{"formula": "AlMoB4", "sg": "P-3m1", "xc": "PET-OMat, on slabs that it relaxed and DFT didn't", "mean surface energy of the equilibrium shape, from slabs that a learned potential alone relaxed [J/m²]": 1.44, "share of the equilibrium shape on its main form of face, from slabs that a learned potential alone relaxed [%]": 43, "flatness of the equilibrium shape, from slabs that a learned potential alone relaxed": 1.89, "elongation of the equilibrium shape, from slabs that a learned potential alone relaxed": 1, "sphericity of the equilibrium shape, from slabs that a learned potential alone relaxed": 0.86}
{"formula": "BaNiSi2", "sg": "Cmcm", "case": "(010) surface, no spin", "xc": "r²SCAN", "surface energy [J/m2]": 0.43}
{"formula": "AuBaSi", "sg": "P213", "xc": "PBEsol", "formation energy [eV/atom]": -0.66}
{"formula": "Y2O3 with a vacant four-coordinated site next to niobium and magnesium under Δμ(O) = −2 eV conditions", "xc": "HSE06", "depth of the first electron [eV]": 2.82, "relaxation energy of the first electron [eV]": 1.21, "correlation energy U [eV]": 0.577, "binding energy [eV]": 0.952}
{"formula": "2H-molybdenum(IV) selenide", "xc": "optB86b-vdW", "formation energy [eV/atom]": -0.68, "experiment": "formation enthalpy = -234.4 kJ/mol (298 K, fluorine combustion calorimetry)"}
{"formula": "HfLu2O4I2", "sg": "I4/mmm", "xc": "r²SCAN+rVV10", "formation energy [eV/atom]": -3.19}
{"formula": "TiLi2Cl6", "sg": "C2/m", "xc": "TASK", "calculated excess of the least direct gap over the band gap in TASK [eV]": 0.05}
{"formula": "CsRu4As3", "sg": "P4/mmm", "xc": "r²SCAN+rVV10", "net magnetic moment [μB/atom]": 0.00}
{"formula": "GaIrBa2", "sg": "Pnma", "case": "(210)-oriented surface", "xc": "r²SCAN", "remark": "perhaps lowered by a distortion", "surface energy [J/m2]": 0.44}
{"formula": "PtPbS2", "sg": "P4bm", "case": "spin-unpolarized", "xc": "r²SCAN", "density [g/cm³]": 8.74, "cohesive energy [eV/atom]": 4.11, "states at Fermi level [per eV per atom]": 0.024}
{"formula": "InAuCl6", "sg": "C2", "xc": "HSE06", "calculated least direct gap [eV]": 2.40}
{"formula": "scandium oxide fluoride", "sg": "R-3m", "case": "(0001)-oriented surface", "xc": "r²SCAN+rVV10", "surface energy [J/m2]": 0.58}